HfZrO4 (I4_1/a) by SevenNet-0+D3(BJ) (machine-learned potential) => formation energy -3.5 eV/atom
B1 NaF, (001) in-plane biaxial strain of -1% by DFT (r2SCAN) => energy relative to the unstrained cell 1.382 meV/atom, mean in-plane stress, positive in tension -1.649 GPa